| crystal | functional | potential step due to the interface dipole [eV] |
|---|---|---|
| Pnma Sb2S3(100) on F-43m InP(100) | r²SCAN+rVV10 | -0.30 |